underdense amorphous InGaZnO4 of density 5.24 g/cm³, metal atom (of those within 4 Å) whose 1s level changes most at interstitial H (charge +1) | LAK ΔSCF on r²SCAN geometries (remark: not checked against measurements; a learned potential made the glass; without the cell's charged background, about 0.2 eV higher per unit of positive charge; some sites include a lasting rearrangement of the glass) | site-averaged Zn 2p CLS in 3-fold oxygen coordination (4 sites, site BE minus mean Zn BE in the defect-free film): 0.58 eV | site-averaged Zn 2p CLS in 4-fold oxygen coordination (10 sites, site BE minus mean Zn BE in the defect-free film): 0.30 eV